First-principles data

| formula | space group | theory | magnetic moment per atom [μB/atom] |
|---|---|---|---|
| LiGe2Br5 | C2/m | r2SCAN+rVV10 | 0.00 |
| B2AsP | P-4m2 | r2SCAN+rVV10 | 0.00 |
| KCdAlTe3 | C2/c | r²SCAN | 0.00 |
| ordered Cd0.75Zn0.25Se | P-43m | r2SCAN+rVV10 | 0.00 |
| Na4CaP14 | R-3 | HSE06 | 0.00 |
| V2O5 | P6/mmm | HSE06 | 0.00 |
| Rb6PdGe4Cl24 | C2/m | r²SCAN | 0.00 |
| Au3Sn5P6 | I-43m | r2SCAN+rVV10 | 0.00 |
| Sr4Ta3VO12 | C2/m | r²SCAN | 0.10 |
| Li2CuTaS4 | P-42m | r²SCAN | 0.00 |
| BaSrCu4O8 | Cmmm | HSE06 | 0.00 |
| AlIr2V3O12 | Imm2 | r2SCAN+U | 0.00 |
| Ca7ZrTi8N16 | P4mm | r²SCAN | 0.00 |
| Pa3Ru2RhSn3 | P-62m | r²SCAN | 0.13 |
| Tc3N | P-3m1 | r²SCAN | 0.00 |
| Sc2HfSe6 | P-31m | r2SCAN+rVV10 | 0.00 |